Computed values

When SrCu3Pd4O12 [Im-3] is calculated with r2SCAN+U, the volume is 11 Å³ per atom.
We ran r²SCAN on Li2SrSiO4 [I-42m, No. 121] and found that its electron band mass is 0.52 m_e.